Simulation summary

We ran hybrid DFT (HSE06) on an aluminum dopant on a hafnium site in m-HfO2 (M_tot = 1 μ_B at q = 0, M_tot = 0 μ_B at q = -1) (remark: the same atoms are lower as another defect) and found that its ΔQ (0/-1) is 3.38 amu^½ Å and its ΔR_max between charge states 0 and -1 is 0.22 Å.